Simulation summary

- a free-standing (111) film of 5 cation layers cut from cubic P-43m ZrO2, at +1.5% biaxial strain, bare, held to its symmetry: r2SCAN+rVV10 (remark: not checked against measurements; keeps its phase only while its symmetry is held) ⟨M–O⟩ bond length of 3-coordinated O at the higher-vacuum-level termination 2.25 Å, average Bader charge of O bonded to 3 cations at the surface with the higher vacuum level -1.35 e, ⟨M–O⟩ bond length of 4-coordinated O at the higher-vacuum-level termination 2.22 Å, average Bader charge of O bonded to 4 cations at the surface with the higher vacuum level -1.34 e
- unsupported 8-cation-layer (101) slab cleaved from ferroelectric o-HfO2 (Pca21), P ∥ c, 3 × (O → NH) per face, 36 Å² cell: r2SCAN+rVV10 (remark: not checked against measurements; it may have no barrier to the lower form; only metastable) average metal–oxygen bond distance for O bonded to 3 cations at the positively poled surface 2.11 Å, average Bader charge on O atoms bonded to 3 cations at the positively polarized surface -1.35 e